compound, system, method, Wiberg bond order from Mo to Cl, Wiberg bond order from Mo to water
aqueous [MoCl2(H2O)4]⁺, "octahedral, quartet", ωB97M-V/SMD//B3LYP-D4 with no outer waters, 0.59, 0.35